DFT results

Q: What does PET-OMat-S (machine-learned potential) give for palladium-site ruthenium (RuPd) in FeSi-type PdAl (substitution level 1/16)?
A: The substitution energy is 0.85 eV.

Task: estimate the GGA-PBEsol result for a neutral oxygen vacancy (VO) (next to 1 In and 2 Sn) in In2Ga2SnO8 (space group C2/m) (pure-element reservoirs, 39-atom supercell).
Answer: defect formation enthalpy ΔH_f 3.62 eV

Q: What does r²SCAN give for the (101) Zr2MoGe2 surface (space group P4/mbm) (9.9 Å slab)?
A: The average distance from each atom to its closest neighbor is 2.612 Å, the distance between the top and bottom atomic planes of the slab is 9.309 Å and the minimum atomic pair distance r_min is 2.488 Å.

Task: estimate the GGA-PBEsol result for the (0001) Pd3NiSb8 surface (space group R-3) (7.4 Å slab).
Answer: mean density of states in a window of roughly ±0.2 eV centred on E_F 0.465 states/eV per atom

Task: estimate the MS-B86bl result for RhCoAl2 (space group Fm-3m).
Answer: mean density of states in a window of roughly ±0.4 eV centred on E_F 0.382 states/eV per atom

Q: What does GGA-PBEsol give for the (100) surface of NbMo (space group P4/nmm) (6.8 Å film)?
A: The mean density of states in a window of roughly ±0.2 eV centred on E_F is 1.127 states/eV per atom.

Q: What does SOGGA give for the (100) surface of BaAu2BiSb (space group P4/nmm) (9.9 Å film) (remark: doubtful: it includes the strain energy of another functional's geometry)?
A: The E_surf is 0.64 J/m2.

Q: What does HISS give for a neutral As vacancy (8-fold site) in Sr2CdAs2 (space group Cmc21) (30-atom cell)?
A: The computed largest E_g near the Fermi energy is 0.518 eV, the computed electronic gap between occupied and empty levels is 0.477 eV, the cell spin magnetic moment is 1 Bohr magnetons and the max. atomic spin moment m_s is 0.105 Bohr magnetons.

Task: estimate the LDA result for a nanosheet of Sc2STe2 (space group Cm) (layer count 1).
Answer: cleaving energy 0.22 J/m2

Task: estimate the HSE06+D3(BJ) result for a neutral tin vacancy (VSn) in PdSnSe4 (space group C2/m) (periodic cell with 36 atoms).
Answer: computed largest E_g near the Fermi energy 0.480 eV and computed electronic gap between occupied and empty levels 0.480 eV

Q: What does LDA give for the (111) surface of Rb2ReI6 (space group Fm-3m) (19.4 Å film) (remark: not the ground state)?
A: The net magnetization is 0.33 Bohr magnetons per atom.

Task: estimate the r2SCAN+D3(BJ) result for the (001) surface of IrIn2O6 (space group P42/mnm) (4.9 Å film).
Answer: net magnetization 0.32 Bohr magnetons per atom

Q: What does r²SCAN give for Zr3NiCu2Al3 (space group P-62m)?
A: The average volume per atom is 16.3 A^3/atom.

Task: estimate the HSE result for Sn substituting for Zr (site 2 of 2) in Zr4InC2Se (space group P-6m2) (1 in 16).
Answer: mean density of states in a window of roughly ±0.4 eV centred on E_F 0.244 states/eV per atom

Q: What does HISS give for the (11-20) RbTlS surface (space group P3m1) (8.6 Å slab)?
A: The ionisation energy is 4.08 eV.

Task: estimate the r²SCAN result for the (001) surface of ZnVO3 (space group P-1) (15.0 Å film).
Answer: computed VBM–CBM gap 0.87 eV

Q: What does r²SCAN give for the (110) surface of V4W3Mn (space group P4/mmm) (4.2 Å film)?
A: The mean density of states in a window of roughly ±0.2 eV centred on E_F is 1.396 states/eV per atom.

Task: estimate the GGA-PBEsol result for Cu2ZrSTe2 (space group C2/m).
Answer: E_form -0.66 eV/atom

Q: What does HSE give for the (11-20) SrPtO3 surface (space group R-3) (5.5 Å slab)?
A: The computed direct band gap is 0.818 eV.

Task: estimate the r2SCAN+rVV10 result for Sc4Se4TeS (space group C2/m).
Answer: mean bond length at the Sc site for 6-fold coordination 2.754 Å

Task: estimate the r²SCAN result for oxygen-site sulfur (SO) (site 2 of 5) in TaTi5O12 (space group C2/m) (substitution level 1/24).
Answer: mean density of states in a window of roughly ±0.4 eV centred on E_F 0.485 states/eV per atom

Task: estimate the LDA result for a nanosheet of GaSe.
Answer: ionisation energy 5.84 eV

Q: What does MN15-L give for Y substituting for Bi in Bi2Si3O9 (space group P63/m) (1 in 4)?
A: The computed largest E_g near the Fermi energy is 4.083 eV and the computed electronic gap between occupied and empty levels is 4.083 eV.

Q: What does r²SCAN give for LaPd2Al3 (space group P6/mmm)?
A: The mean density of states in a window of roughly ±0.4 eV centred on E_F is 0.454 states/eV per atom.